First-principles data

According to PBE0-D3(BJ)/SMD//B3LYP-D4, the cleavage of the Ge-H bond of Ge(SiH<sub>3</sub>)<sub>3</sub>-H (a cluster model of SiGe) by HF<sub>2</sub>⁻ with NH<sub>4</sub>⁺ in aqueous solution (explicit solvation by 3 extra waters, 1 molar etchant in preassociated form, direct channel, not via an adduct) (remark: this method missed its lab check; the change with temperature is unreliable; ωB97M-V's barriers for Ge and SiGe are far above those from measured etch rates) has a log10 k (Eyring, per bond, k in s⁻¹, 80 °C, 1 M preassociated etchant) of -8.7.
According to ωB97M-V/C-PCM//B3LYP-D4, the aqueous cleavage of the Si-O bond of Si(OH)2-O in the ring Si(OH)2O(SiH2O) (a cluster model of strained SiO2) by two HF (explicit solvation by 3 extra waters, 1 molar etchant in preassociated form, associative channel) (remark: this method missed its lab check; the change with temperature is unreliable) has a log10 k (Eyring, per bond, k in s⁻¹, 80 °C, 1 M preassociated etchant) of 5.3.
At the LC-ωPBE-D3(BJ)/SMD//B3LYP-D4 level, aqueous-phase Si–Si bond scission by water (aided by H<sub>3</sub>PO<sub>4</sub>) in the SiH<sub>2</sub>F-SiH<sub>3</sub> cluster model of Si (microsolvated by 3 extra waters, 1 mol/L etchant, associative route) (remark: this method missed its lab check; the change with temperature is unreliable; the vibrations don't confirm a saddle) shows a log10 of the pseudo-first-order Eyring rate constant per bond in s⁻¹ at 80 °C and 1 mol/L etchant of -5.7 and a log10 of the pseudo-first-order Eyring rate constant per bond in s⁻¹ at 160 °C and 1 mol/L etchant of -4.0.
According to PBE0-D3(BJ)/SMD//B3LYP-D4, the oxidative attack of peroxyacetic acid on the Si-C bond of Si(OH)F<sub>2</sub>-CH<sub>3</sub> (a low-k organosilicate cluster model) in aqueous solution (3 additional explicit water molecules, 1 M etchant, stepwise oxidation) (remark: this method missed its lab check; the change with temperature is unreliable) has a log10 of the pseudo-first-order Eyring rate constant per bond in s⁻¹ at 80 °C and 1 mol/L etchant of -6.5.
According to LC-ωPBE-D3(BJ)/SMD//B3LYP-D4, the aqueous cleavage of the Si-As bond of SiF3-AsH2 (a cluster model of arsenic-doped silicon) by F⁻ (microsolvated by 3 extra waters, 1 mol/L etchant, associative route) (remark: this method missed its lab check; the change with temperature is unreliable) has a log10 of the pseudo-first-order Eyring rate constant per bond in s⁻¹ at 80 °C and 1 mol/L etchant of 4.5.
According to LC-ωPBE-D3(BJ)/SMD//B3LYP-D4, the aqueous oxidation of the Ge-H bond of Ge(SiH3)2(OH)-H (a cluster model of SiGe) by H2O2 (3 further explicit waters, etchant at 1 mol/L, multistep oxidation) (remark: this method missed its lab check; the change with temperature is unreliable; ωB97M-V's barriers for Ge and SiGe are far above those from measured etch rates) has a log10 of the pseudo-first-order Eyring rate constant per bond in s⁻¹ at 80 °C and 1 mol/L etchant of -14.2.
At the PBE0-D3(BJ)/SMD//B3LYP-D4 level, Si(NH<sub>2</sub>)<sub>3</sub>–NHBH<sub>2</sub> + H2O (aqueous Si–N cleavage assisted by H<sub>3</sub>PO<sub>4</sub>, SiBN cluster model) (microsolvated by 3 extra waters, 1 mol/L etchant, associative route) (remark: this method missed its lab check; the change with temperature is unreliable; probably overstates the barrier, as another protonated group would leave first; ωB97M-V's Si-N barriers are far below those from measured etch rates) shows a log10 of the pseudo-first-order Eyring rate constant per bond in s⁻¹ at 80 °C and 1 mol/L etchant of -1.6 and a log10 of the pseudo-first-order Eyring rate constant per bond in s⁻¹ at 160 °C and 1 mol/L etchant of 1.2.
According to ωB97M-V/C-PCM//B3LYP-D4, the aqueous cleavage of the Si-O bond of Si-OH at a bridgehead of the cage Si(OSiH2O)3SiH (a cluster model of SiO2) by H3PO4 (microsolvated by 3 extra waters, 1 mol/L etchant, associative route) (remark: this method missed its lab check; the change with temperature is unreliable) has a log10 of the pseudo-first-order Eyring rate constant per bond in s⁻¹ at 80 °C and 1 mol/L etchant of 1.5 and a log10 of the pseudo-first-order Eyring rate constant per bond in s⁻¹ at 160 °C and 1 mol/L etchant of 1.5.
According to ωB97M-V/C-PCM//B3LYP-D4, the Si-Si bond oxidation of SiH<sub>3</sub>-SiH<sub>3</sub> (silicon cluster model) by HO<sub>2</sub>⁻ in aqueous solution (4 additional explicit water molecules, 1 M etchant, stepwise oxidation) (remark: this method missed its lab check; the change with temperature is unreliable) has a log10 of the pseudo-first-order Eyring rate constant per bond in s⁻¹ at 80 °C and 1 mol/L etchant of 4.1.
At the r2SCAN-D4/SMD//B3LYP-D4 level, the aqueous cleavage of the Si-N bond of Si(OPO(OH)2)(OH)2-NHSiH3 (a cluster model of nitride in phosphoric acid) by HO2⁻ (keeping its O-O bond) (3 further explicit waters, etchant at 1 mol/L, associative path) (remark: this method missed its lab check; the change with temperature is unreliable; ωB97M-V's Si-N barriers are far below those from measured etch rates) shows a log10 of the pseudo-first-order Eyring rate constant per bond in s⁻¹ at 80 °C and 1 mol/L etchant of 5.9.
According to PBE0-D3(BJ)/SMD//B3LYP-D4, the reaction of HF with In(OH)<sub>2</sub>(H<sub>2</sub>O)–AsH<sub>2</sub> (model compound for InAs) that cleaves the In–As linkage in aqueous solution (with 4 extra explicit water molecules and 1 M etchant, route where the new group first attaches to the metal) (remark: this method missed its lab check; the change with temperature is unreliable; the metal has fewer neighbors than in many solids, so may react far more easily than its film; the metal may hold too few waters; ωB97M-V's barriers on metals are below measured ones) has a log10 of the pseudo-first-order Eyring rate constant per bond in s⁻¹ at 80 °C and 1 mol/L etchant of -1.8.
At the r2SCAN-D4/SMD//B3LYP-D4 level, the wet-etch step in which aqueous OH⁻ breaks the In-P bond of the InP cluster model In(OH)<sub>2</sub>(H<sub>2</sub>O)-PH<sub>2</sub> (6 additional explicit water molecules, 1 M etchant, hydrolysis) (remark: this method missed its lab check; the change with temperature is unreliable; the metal has fewer neighbors than in many solids, so may react far more easily than its film; the metal may hold too few waters; ωB97M-V's barriers on metals are below measured ones) shows a log10 of the pseudo-first-order Eyring rate constant per bond in s⁻¹ at 80 °C and 1 mol/L etchant of -1.4.